First-principles data

We ran DFT-HSE06 on tetragonal Ti4Rh5Cu in P4/mmm and found that its density of states within about 0.4 eV of the Fermi level is 0.566 states/eV per atom.

When a neutral In interstitial in tetragonal Hf9TiIn2 in P4/mmm (24-atom supercell, elemental reference states) is calculated with DFT-PBEsol, the defect formation energy is 2.50 eV.

We ran SevenNet-l3i5 (machine-learned potential) on the (100) facet of orthorhombic Cu2SiTe3 in Imm2 (slab thickness = 8.4 Å) and found that its surface energy is 0.18 J/m2.

We ran DFT (LDA) on a neutral Y vacancy in YCu4P2 in P42/mnm (28-atom cell, from the pure elements) (remark: doubtful: it includes the strain energy of another functional's geometry) and found that its defect formation energy is 4.20 eV.

We ran DFT-PBEsol on a neutral Pt antisite on the Cu site in tetragonal PtAgCuAl9 in P4mm (48-atom supercell, elemental reference states) and found that its defect formation energy is -1.71 eV.

When a neutral O interstitial in cubic BeO (beryllium oxide) in Pm-3n (O-rich case, periodic cell with 48 atoms) is calculated with DFT-HSE06, the defect formation energy is 1.99 eV.

We ran r2SCAN+D3(BJ) on an isolated sheet of trigonal HfNbSnS6 in P312 (1-layer slab) and found that its work function is 5.77 eV.

When a Ba-on-Sc substitution in B1 scandium monosulfide (1-in-16 replacement) is calculated with DFT-PBEsol, the density of states within about 0.4 eV of the Fermi level is 0.532 states/eV per atom.

When the (100) facet of monoclinic Ca2Ni2Ga3 in C2/m (slab thickness = 4.5 Å) is calculated with DFT-r2SCAN, the density of states within about 0.2 eV of the Fermi level is 0.647 states/eV per atom.

We ran DFT-r2SCAN on the (100) facet of monoclinic hafnium oxide in P2_1/c (slab thickness = 5.0 Å) and found that its electron affinity is 3.48 eV. In the lab, HfO2 (phase not stated) shows an electron affinity of 2.5 eV.

When a N-on-O substitution (next to 1 Mg and 3 Sn) in orthorhombic MgSnO2 in Ama2 (1-in-16 replacement) is calculated with DFT-r2SCAN, the substitution energy is 4.44 eV.

When the (101) facet of tetragonal Ta2NbO6 in P4_2/mnm (slab thickness = 8.6 Å) is calculated with DFT-HSE06, the ionization energy is 5.16 eV.

We ran DFT-r2SCAN on the (10-10) surface of In3P2As in P63mc (3.6 Å film) and found that its electron affinity is 3.45 eV.

When a Ru-on-Ir substitution in A15 V3Ir (1-in-8 replacement) is calculated with DFT-PBEsol, the density of states within about 0.4 eV of the Fermi level is 0.806 states/eV per atom.

We ran WC on orthorhombic Ba3Au3In6SiGe2 in Fmm2 (remark: doubtful: it includes the strain energy of another functional's geometry) and found that its energy of mixing from BaAuIn2Ge and BaAuIn2Si in the I4mm structure is 0.032 meV/atom.

We ran DFT-r2SCAN on a neutral He interstitial in ZrIBr2 in Cmcm (32-atom cell) (remark: doubtful: the cells may differ in a second way, such as a distortion that only some of them made, so their differences needn't come from the stated change) and found that its density of states within about 0.4 eV of the Fermi level is 0.505 states/eV per atom.

We ran rVV10 on a slab model of the (0001) surface of Ba2NiF6 (roughly 9 angstroms thick, using the ordered phase's crystallographic axes, outermost barium atoms replaced by lead) and found that its electron affinity is 3.65 eV.

We ran DFT (LDA) on an isolated sheet of monoclinic PbCdSn2S4 in Pm (1-layer slab) and found that its calculated band gap is 0.50 eV.

We ran PET-MAD-S 1.6+D3(BJ) (machine-learned potential) on monoclinic Sr4Si3GeF4 in Pm and found that its shear modulus (Hill average) is 34.99 GPa, its Young's modulus (Hill average) is 88.80 GPa, its highest zone-centre vibration of the computed cell is 393.3 cm⁻¹, its energy of mixing from SrGeF and SrSiF in the R-3m structure is 1.786 meV/atom, its Poisson's ratio (Hill average) is 0.269 and its longitudinal speed of sound in a polycrystal is 5.228 km/s.

When a Sn-on-Ga substitution (site 3 of 3) in tetragonal Ca2Cu3ZnGa4 in P-4m2 (1-in-16 replacement) is calculated with DFT-HSE06 (remark: doubtful: the cells may differ in a second way, such as a distortion that only some of them made, so their differences needn't come from the stated change), the density of states within about 0.4 eV of the Fermi level is 0.331 states/eV per atom.

We ran DFT-HSE06 on Ag substituting for Cu (site 1 of 2) in Hf2Cu3Ga in Fmmm (16.7% Ag) and found that its density of states within about 0.4 eV of the Fermi level is 0.544 states/eV per atom.

When a neutral N vacancy in Ca6Mg2N in Fm-3m (36-atom cell) is calculated with DFT-r2SCAN, the density of states within about 0.4 eV of the Fermi level is 0.790 states/eV per atom.

When triclinic CuAgAl2S3Te in P1 is calculated with DFT-HSE06, the calculated band gap is 2.50 eV.

When the (110) facet of tetragonal CrMn2Si in P4/mmm (slab thickness = 7.9 Å) is calculated with TASK (remark: doubtful), the density of states within about 0.2 eV of the Fermi level is 0.637 states/eV per atom, the spin polarisation near the Fermi level is -4.16 % and the largest spin moment on one atom is 3.615 μB.